Simulation summary

| formula | system | theory | remark | binding energy Eb of the oxygen 1s level with respect to the vacuum level of the surface without adsorbates (calibrated to one measured line) [eV] | EB(O 1s) − EB(substrate O 1s) [eV] |
|---|---|---|---|---|---|
| low-cristobalite SiO₂ (101) facet terminated by single silanols at 4.9/nm² | O atom (in C3H9O4Si; bonded to C and Si; accepting an H bond from O) of the adsorbed product of the step O-SiHMe(OEt)* + O3 → O-SiH(OEt)(OOOMe)* (earlier: SiHMe(OEt)2 binds at O-H and loses OEt as EtOH), θ = 0.61 nm⁻² | HSE06 ΔSCF on r2SCAN+rVV10 geometries | its lab check passed, but had no case like this; the product may have lower forms | 538.14 | 0.19 |